Calculated properties

At the optB88-vdW//rev-vdW-DF2 level, AlCl3(a) → AlCl2(a) + Cl(a) on Al3Sc(111)-Al/Sc (remark: the same calculation in rev-vdW-DF2 missed its lab check) shows an activation barrier from the adsorbed reactant of 0.09 eV and an energy of the transition state relative to the gas-phase reactant of -1.75 eV. At the optB88-vdW//rev-vdW-DF2 level, the conversion of the adsorbed acetylacetonate complex Al(acac)Cl to Al(acac)* and Cl* on IrAl(110) terminated by a mixed aluminum–iridium layer (acac: acetylacetonate) (remark: the same calculation in rev-vdW-DF2 missed its lab check) shows an activation barrier from the adsorbed reactant of 0.83 eV. At the rev-vdW-DF2 level, the reaction ring-C6* → chain-C6* on Ni-terminated δ-Ni2Si(100) (axes b < a < c) (chain-C6: a chain of bare carbon atoms, ring-C6: a ring of bare carbon atoms) (remark: this method missed its lab check) shows an activation barrier from the adsorbed reactant of 0.31 eV. According to RPBE//rev-vdW-DF2, the reaction SiCH3* → CH3* + Si* on Co/Si-terminated CoSi(100) precovered with 7.7 O per nm² (surface cell area 1.17 nm²) (remark: the surface itself rearranges; the layer rearranges into a lower form than its reference; the layer has a lower arrangement that the search missed; counts from the reactant's rearranged layer) has an activation barrier from the adsorbed reactant of 1.62 eV and a reverse activation barrier from the separately adsorbed products of 1.20 eV. At the rev-vdW-DF2 level, the reaction Co(acac)3* → Co(acac)2* + acac* on Si-terminated CoSi2(111) (acac: acetylacetonate) (remark: this method missed its lab check; DFT didn't follow the whole path) shows an activation barrier from the adsorbed reactant of 0.71 eV and an energy of the transition state relative to the gas-phase reactant of -0.22 eV. At the r2SCAN+rVV10//rev-vdW-DF2 level, *MoOCl4 → *MoCl4 + *O on NH*-precovered Mo(110), 5.3 NH* nm⁻² (surface cell area 1.12 nm²) (remark: the same calculation in rev-vdW-DF2 missed its lab check on clean surfaces' barriers; the layer rearranges into a higher form than its reference, and a lower one may exist; a pose with a barely broken bond is lower; an adsorbed state may be short-lived; it may split as it lands) shows an activation barrier from the adsorbed reactant of 0.10 eV. At the rev-vdW-DF2 level, the elementary step CH3NH* + * → CH3N* + H* on NbSi2(10-12) with Si termination (remark: this method missed its lab check) shows an activation barrier from the adsorbed reactant of 1.19 eV. According to RPBE//rev-vdW-DF2, the reaction AlF3* → AlF2* + F* on Rh(111) has an activation barrier from the adsorbed reactant of 1.18 eV and an energy of the transition state relative to the gas-phase reactant of 0.62 eV. According to rev-vdW-DF2, CH2N(ads) → CH2(ads) + N(ads) on hexagonal MoSi2(10-11) (Si termination) (remark: this method missed its lab check) has an activation barrier from the adsorbed reactant of 0.98 eV. According to optB88-vdW//rev-vdW-DF2, SiClCH3(ads) → SiCH3(ads) + Cl(ads) on Si-terminated RhSi(011) (MnP type, axes b < a < c) (remark: the same calculation in rev-vdW-DF2 missed its lab check) has an activation barrier from the adsorbed reactant of 0.26 eV. According to rev-vdW-DF2, adsorbed acetylacetonate decomposing to CH3CCHC(CH3)O* + O* on an Al/Rh-terminated RhAl(110) slab (acac: acetylacetonate) (remark: this method missed its lab check) has an activation barrier from the adsorbed reactant of 0.39 eV. At the optB88-vdW//rev-vdW-DF2 level, SiCl3CH3* → CH3* + SiCl3* on the Si-terminated C49-TiSi2(021) surface (a < c < b) (remark: the same calculation in rev-vdW-DF2 missed its lab check) shows an activation barrier from the adsorbed reactant of 1.81 eV and an energy of the transition state relative to the gas-phase reactant of 1.32 eV. According to r2SCAN+rVV10//rev-vdW-DF2, the reaction Ir(acac)3* → Ir(CH3C(O)CC(CH3)O)(acac)2* + H* on Ir(111) precovered with 7.4 Si per nm² (1.61 nm² cell, acac: acetylacetonate) (remark: the same calculation in rev-vdW-DF2 missed its lab check on clean surfaces' barriers) has an activation barrier from the adsorbed reactant of 0.88 eV, an energy of the transition state relative to the gas-phase reactant of -1.87 eV and an energy of the transition state less that on the clean surface, both relative to the gas of 0.69 eV. At the r2SCAN+rVV10//rev-vdW-DF2 level, surface decomposition of SiBrCH₃* to SiCH₃* + Br* on the Si termination of tetragonal-phase WSi₂(112) (remark: the same calculation in rev-vdW-DF2 missed its lab check) shows an activation barrier from the adsorbed reactant of 0.25 eV. At the RPBE//rev-vdW-DF2 level, the elementary step *CHNH → *CNH + *H on the Ni/Si-terminated (010) facet of NiSi in the cell setting with b < a < c shows an activation barrier from the adsorbed reactant of 1.35 eV. According to r2SCAN+rVV10//rev-vdW-DF2, the reaction Al(dmap)I* → AlI* + dmap* on Al/Ni-terminated NiAl(110) (dmap: 1-dimethylamino-2-propoxide) (remark: the same calculation in rev-vdW-DF2 missed its lab check) has an activation barrier from the adsorbed reactant of 1.77 eV. At the optB88-vdW//rev-vdW-DF2 level, the reaction SiOCH(CH2N(CH3)2)(CH3)* → dmap* + Si* on Ni(111) (dmap: 1-dimethylamino-2-propoxide) (remark: the same calculation in rev-vdW-DF2 missed its lab check) shows an activation barrier from the adsorbed reactant of 1.08 eV. At the optB88-vdW//rev-vdW-DF2 level, the reaction AlH2(hfac)* → AlH2* + hfac* on Al-terminated θ-CuAl2(001) (hfac: hexafluoroacetylacetonate) (remark: the same calculation in rev-vdW-DF2 missed its lab check; DFT didn't follow the whole path) shows an activation barrier from the adsorbed reactant of 0.91 eV and an energy of the transition state relative to the gas-phase reactant of -2.05 eV. According to RPBE//rev-vdW-DF2, the dissociation of adsorbed CH3CHCHC into adsorbed CH2CHCHC and adsorbed H on the Ru/Si-terminated (110) surface of CsCl-type RuSi has an activation barrier from the adsorbed reactant of 1.04 eV. At the r2SCAN+rVV10//rev-vdW-DF2 level, the reaction Al(C2H5)2I* → Al(C2H5)2* + I* on Al-terminated Al3Ta(110) (remark: the same calculation in rev-vdW-DF2 missed its lab check; the top lies below the separated reactants or products) shows an activation barrier from the adsorbed reactant of 0.28 eV and an energy of the transition state relative to the gas-phase reactant of -1.66 eV. According to rev-vdW-DF2, scission of surface-bound Al(CH3)Cl2 into surface-bound AlCl2 and CH3 on Cu(111) (remark: this method missed its lab check) has an activation barrier from the adsorbed reactant of 0.72 eV and an energy of the transition state relative to the gas-phase reactant of -0.48 eV. At the RPBE//rev-vdW-DF2 level, the elementary step SiH3F* + * → SiH2F* + H* on NiSi2(111) with Si termination shows an activation barrier from the adsorbed reactant of 0.87 eV and an energy of the transition state relative to the gas-phase reactant of 0.96 eV. At the r2SCAN+rVV10//rev-vdW-DF2 level, CHCC(ads) → CCC(ads) + H(ads) on the Ru(10-15) surface (remark: the same calculation in rev-vdW-DF2 missed its lab check) shows an activation barrier from the adsorbed reactant of 1.21 eV. At the r2SCAN+rVV10//rev-vdW-DF2 level, the fragmentation of surface-bound Mo(HF)NF2 into surface-bound MoNF2 and HF on the (001) face of beta-Mo2N terminated by molybdenum and nitrogen (remark: the same calculation in rev-vdW-DF2 missed its lab check) shows an activation barrier from the adsorbed reactant of 0.36 eV.